Calculated properties

compound; space group; case; theory; remark; result
In3Ga3SSe5; Cm; +1% biaxial strain in the (001) plane; r2SCAN+D3(BJ); without LO-TO splitting; highest zone-center phonon 319 cm-1
trigonal ordered Mg1.5Hg0.5MnSe3; P3m1, No. 156; -; DFT-r2SCAN; not the ground state; magnetic moment 0.83 μB/atom